| Formula | Symmetry | Case | Theory | Result |
|---|---|---|---|---|
| hcp iron | - | Si_Fe, 1 of 36 replaced | DFT (r2SCAN) | density of states within about 0.4 eV of the Fermi level 0.991 states/eV per atom; spin polarisation near the Fermi level -66.59 %; largest spin moment on one atom 2.603 μB |
| Hf4CN | Cmmm, #65 | W_Hf (next to 2 C and 1 N), 1 of 16 replaced | LAK | density of states within about 0.4 eV of the Fermi level 0.377 states/eV per atom |
| TaNbMoP3 | P3m1, #156 | Te_P (next to 3 Nb and 3 Ta), 1 of 12 replaced | DFT-PBEsol | density of states within about 0.4 eV of the Fermi level 0.381 states/eV per atom |
| Ti2Ag | I4/mmm, #139 | Cu_Ag, 1 of 9 replaced | DFT (r2SCAN) | density of states within about 0.4 eV of the Fermi level 0.722 states/eV per atom |
| ScVCr2O6 | R3, #146 | - | DFT-PBEsol | density of states within about 0.4 eV of the Fermi level 0.370 states/eV per atom; spin polarisation near the Fermi level -84.04 %; largest spin moment on one atom 2.335 μB |
| ZrRh6Ge4 | P-6m2 | - | TPSS | density of states within about 0.4 eV of the Fermi level 0.478 states/eV per atom |
| Zr5TaGe4 | P4/m, #83 | Sb_Ge, 1 of 12 replaced | hybrid DFT (HSE06) | density of states within about 0.4 eV of the Fermi level 0.483 states/eV per atom |
| Be12Fe | I4/mmm, #139 | - | DFT (r2SCAN) | density of states within about 0.4 eV of the Fermi level 0.196 states/eV per atom |
| WC-type MoN | P-6m2 | La substituting for Mo, 25% La | mBEEF | density of states within about 0.4 eV of the Fermi level 0.340 states/eV per atom |
| Cr6AlP | Pm-3 | Cl substituting for P, 1 in 4 | r2SCAN+SOC | density of states within about 0.4 eV of the Fermi level 0.737 states/eV per atom |
| Nb2Pd9Sb | P4/mmm | neutral Nb vacancy, 24-atom cell | DFT (LDA) | density of states within about 0.4 eV of the Fermi level 0.482 states/eV per atom |
| NbVC | C2/m | - | hybrid DFT (HSE06) | density of states within about 0.4 eV of the Fermi level 0.323 states/eV per atom |